First-principles data

optB86b-vdW on r2SCAN geometries run on RuTi (space group Pm-3m), Zn migration by the vacancy mechanism, on Ru's site, paired with a vacancy of Ru (remark: not checked against measurements; an upper bound; activation energies built on it missed their lab check) finished: E_m (3D) = 3.97 eV, highest saddle-point energy for solute jumps, relative to the most stable solute–vacancy pair = 3.23 eV
RPBE on r2SCAN geometries run on cubic ScAl (space group Pm-3m), vacancy-mediated migration of Au, replacing scandium, with a scandium-site vacancy as its partner (remark: not checked against measurements; the whole cell distorts, so it may depend on the cell's size; an upper bound; activation energies built on it missed their lab check) finished: E_m (3D) = 1.09 eV, highest saddle-point energy for solute jumps, relative to the most stable solute–vacancy pair = 0.71 eV
optB86b-vdW on r2SCAN geometries run on tetragonal molybdenum disilicide (space group I4/mmm), vacancy-mediated migration of Nb, replacing molybdenum, with a molybdenum-site vacancy as its partner (remark: not checked against measurements; a structure wasn't relaxed in its final electronic state; an upper bound; activation energies built on it missed their lab check) finished: activation energy for migration within the (001) plane = 5.94 eV, upper limit on the migration energy for diffusion in all three dimensions = 8.67 eV, highest saddle-point energy for solute jumps, relative to the most stable solute–vacancy pair = 5.31 eV
GGA-PBEsol run on diffusion of the Al vacancy in bulk θ-CuAl2 (remark: the same calculation in r2SCAN missed its lab check) finished: migration energy barrier = 0.52 eV
r2SCAN meta-GGA run on hexagonal zirconium diboride (space group P6/mmm), Sb_{i} diffusion (remark: not checked against measurements) finished: activation energy for migration within the (001) plane = 3.30 eV, upper limit on the migration energy for diffusion in all three dimensions = 6.08 eV, E_int − E_min, with E_int for the true interstitial and E_min for the lowest-energy form, on a host site = 3.58 eV, activation energy for migration as a true interstitial, with no stop on a host atom's site = 2.87 eV
optB86b-vdW on r2SCAN geometries run on OsAl (space group Pm-3m), K migration by the vacancy mechanism, on Os's site, paired with a vacancy of Os (remark: not checked against measurements; an upper bound; activation energies built on it missed their lab check) finished: E_m (3D) = 3.02 eV, highest saddle-point energy for solute jumps, relative to the most stable solute–vacancy pair = 0.33 eV
PBEsol on r2SCAN geometries run on tetragonal tungsten disilicide (space group I4/mmm), vacancy-mediated migration of Rh, replacing tungsten, with a tungsten-site vacancy as its partner (remark: not checked against measurements; an upper bound; activation energies built on it missed their lab check) finished: activation energy for migration within the (001) plane = 6.72 eV, upper limit on the migration energy for diffusion in all three dimensions = 7.71 eV, highest saddle-point energy for solute jumps, relative to the most stable solute–vacancy pair = 5.59 eV
r2SCAN meta-GGA run on diffusion of the pair of substitutional W and a vacancy on Ta sites in bulk WC-type TaN (remark: not checked against measurements; not relaxed in its magnetic state) finished: migration energy barrier = 3.90 eV
PBEsol on r2SCAN geometries run on cubic Mo3Al (space group Pm-3n), vacancy-mediated migration of In, replacing molybdenum, with a molybdenum-site vacancy as its partner (remark: not checked against measurements; an upper bound; activation energies built on it missed their lab check) finished: migration barrier E_m (∥ [010]) = 4.10 eV, upper limit on the migration energy for diffusion in all three dimensions = 4.45 eV, highest saddle-point energy for solute jumps, relative to the most stable solute–vacancy pair = 2.66 eV
RPBE run on cubic silver (space group Fm-3m), V_{Ag}-mediated Nb_{Ag} diffusion, path: the lowest for long-range travel finished: E_m = 0.91 eV
RPBE on r2SCAN geometries run on cubic tantalum (space group Im-3m), vacancy-mediated migration of Sc, replacing tantalum, with a tantalum-site vacancy as its partner (remark: not checked against measurements) finished: E_m (3D) = 0.75 eV, highest saddle-point energy for solute jumps, relative to the most stable solute–vacancy pair = 0.36 eV, solute–vacancy binding energy (positive = attractive) = 0.54 eV
PBEsol on r2SCAN geometries run on cubic titanium nitride (space group Fm-3m), vacancy-mediated migration of Rh, replacing nitrogen, with a nitrogen-site vacancy as its partner (remark: not checked against measurements; activation energies built on it missed their lab check) finished: E_m (3D) = 3.36 eV, highest saddle-point energy for solute jumps, relative to the most stable solute–vacancy pair = 1.15 eV
r2SCAN meta-GGA run on diffusion of the pair of substitutional C and a vacancy on Si sites in bulk C54 TiSi2 (remark: this method missed its lab check) finished: migration energy barrier = 1.34 eV
RPBE on r2SCAN geometries run on hexagonal Ti2AlN (space group P6_3/mmc), vacancy-mediated migration of Nb, replacing aluminum, with an aluminum-site vacancy as its partner (remark: not checked against measurements; activation energies built on it missed their lab check) finished: activation energy for migration within the (001) plane = 0.85 eV, highest saddle-point energy for solute jumps, relative to the most stable solute–vacancy pair = 0.74 eV
RPBE on r2SCAN geometries run on tetragonal Ta4N3 (space group I4/mmm), Li_{i} diffusion, NaCl-derived structure with ordered structural vacancies (remark: not checked against measurements) finished: activation energy for migration within the (001) plane = 1.56 eV, E_m (3D) = 2.37 eV, solution energy at the highest saddle point, relative to bulk Li = 5.34 eV
RPBE run on diffusion of the pair of substitutional Ag and a vacancy on Al sites along the Σ5 (210)[001] symmetric tilt grain boundary in L12 Al3Sc (remark: not checked against measurements) finished: [001] migration barrier = 0.73 eV, [1-20] migration barrier = 0.92 eV, minimum migration barrier over directions, relative to the bulk value = -0.23 eV, migration barrier in the easiest direction minus the bulk's, plus the segregation energy = -1.49 eV
r2SCAN meta-GGA run on cubic zirconium nitride, V_{Zr}-mediated Ge_{Zr} diffusion, path: the lowest for long-range travel (remark: not checked against measurements) finished: E_m = 2.88 eV
GGA-PBEsol run on in-plane migration of the F interstitial along the Σ3 (111)[1-10] symmetric tilt boundary of CsCl-structure RhAl (remark: not checked against measurements) finished: [1-10] migration barrier = 0.90 eV, [11-2] migration barrier = 0.90 eV, minimum migration barrier over directions, relative to the bulk value = 0.40 eV, migration barrier in the easiest direction minus the bulk's, plus the segregation energy = -1.52 eV
RPBE on r2SCAN geometries run on NbB2 (space group P6/mmm), Bi migration by the vacancy mechanism, on Nb's site, paired with a vacancy of Nb (remark: not checked against measurements; activation energies built on it missed their lab check) finished: activation energy for migration within the (001) plane = 5.64 eV, upper limit on the migration energy for diffusion in all three dimensions = 7.40 eV, highest saddle-point energy for solute jumps, relative to the most stable solute–vacancy pair = 2.11 eV
PBEsol on r2SCAN geometries run on cubic hafnium carbide (space group Fm-3m), Mo_{i} diffusion (remark: not checked against measurements) finished: E_m (3D) = 0.66 eV, solution energy at the highest saddle point, relative to bulk Mo = 10.63 eV
r2SCAN meta-GGA run on tetragonal niobium trialuminide (space group I4/mmm), vacancy-mediated migration of Pd, replacing aluminum, with an aluminum-site vacancy as its partner (remark: not checked against measurements; activation energies built on it missed their lab check) finished: activation energy for migration within the (001) plane = 1.96 eV, upper limit on the migration energy for diffusion in all three dimensions = 2.02 eV, highest saddle-point energy for solute jumps, relative to the most stable solute–vacancy pair = 1.96 eV
r2SCAN meta-GGA run on rutile tin dioxide (space group P4_2/mnm), interstitial vanadium diffusion, path: the lowest for long-range travel along one line, charge +3 (remark: not checked against measurements) finished: E_m = 0.73 eV, ΔV_m (> 0 if the migration barrier rises under compression) = 2.6 Å³
r2SCAN meta-GGA run on diffusion of the Si self-interstitial along the Σ5 (310)[001] symmetric tilt grain boundary in fluorite CoSi2 (remark: not checked against measurements; the defect's lowest form includes an antisite, and might come apart; a path might leave an antisite behind) finished: [001] migration barrier = 1.39 eV
RPBE run on diffusion of the Al self-interstitial along the coincidence interface of NiAl(110) with N-terminated wurtzite AlN(000-1), 8:11 heterointerface supercell, azimuthal angle 12.4°, misfit strain of 3.7% and -2.7% accommodated in AlN (remark: the same calculation in r2SCAN missed its lab check; an idealized interface; the defect's lowest form includes an antisite, and might come apart; may depend on the cell's width) finished: [1-10] migration barrier = 1.65 eV